First-principles data

Crystal & Space group & System & Functional & Result \\
\hline
CoAlY & Pnma & - & r²SCAN & E$_f$ -0.4 eV per atom \\
TiCoFe4 & F-43m & - & PBEsol+DMFT & largest paramagnetic-state d-shell local moment at long times 1.233 μB; maximum instantaneous local moment of a d shell 2.119 μB; mass enhancement factor 3.007 \\
Sc4RuCo & P4/mmm & +1% biaxial strain in the (001) plane & PBEsol+DMFT & largest paramagnetic-state d-shell local moment at long times 0.461 μB; maximum instantaneous local moment of a d shell 1.458 μB; mass enhancement factor 1.367 \\
BaCaSnO4 & Cmc21 & on the lattice of BaSrSnO4 & GAM & computed E$_g$ (direct) 2.368 eV \\